Calculated properties

| Crystal | Space group | Functional | Remark | Ag2In2SeTe3–Ag2Ga2SeTe3 mixing energy (C2 endmembers as reference) [meV atom⁻¹] |
|---|---|---|---|---|
| Ag2InGaSeTe3 | P1, no. 1 | LAK | doubtful: it includes the strain energy of another functional's geometry | 1.094 |